- clean TiN(100) surface, MoCl5 adsorbed on a full inhibitor layer of 1,2,4-triazole (bound by triazole → C2H2N3* + ½ H2; 5.6 per nm²), 1.78 nm² cell: optB88-vdW//r2SCAN+rVV10 (remark: not checked against measurements; its electronic state is in doubt) adsorption energy of the intact molecule, negative when bound -1.44 eV
- clean (110) surface of molybdenum, one impact of a neutral 25 eV Ar atom, incident along the normal, on a line that passes 1.56 Å from Mo at the top and 1.68 Å from Mo at the top, slab at 0 K, depths below the host's highest atom, negative above it: r2SCAN molecular dynamics (remark: one trajectory, not a mean) kinetic energy carried by the projectile 49.7 fs into the trajectory 0.83 eV, kinetic energy carried by the projectile 118.2 fs into the trajectory 1.70 eV, kinetic energy carried by the projectile 139.9 fs into the trajectory 2.06 eV, kinetic energy carried by the projectile 160.2 fs into the trajectory 2.20 eV, kinetic energy carried by the projectile 199.8 fs into the trajectory 2.24 eV
- vacancy of O at the head-to-tail 90° domain wall on (101) in tetragonal PbTiO3, charge +2, defect at (0, 0.5, 0.5) of the non-polar parent's cell, one defect per 89 Å² of wall: r2SCAN+rVV10 (remark: not checked against measurements; the periodic cell distorts the wall's potential step; uncorrected for its images' field, which can attract the wall) defect binding energy at the domain wall, where positive values favor binding 0.064 eV, defect energy offset between the two domains, magnitude 0.266 eV
- non-crystalline InGaZnO<sub>4</sub> formed by cooling at 3 kelvin per picosecond, Zn atom (bonded to 4 O; 3.02 Å from the defect) at interstitial H (charge -1; as H on metal; nearest metals Ga at 1.6 Å, Zn at 2.0 Å, Ga at 2.7 Å, Ga at 2.8 Å and Zn at 3.0 Å): HSE06 on r2SCAN geometries (remark: such values missed their lab check; a learned potential made the glass; usually not the lowest form at this charge) ⁶⁷Zn C_Q -25.5 MHz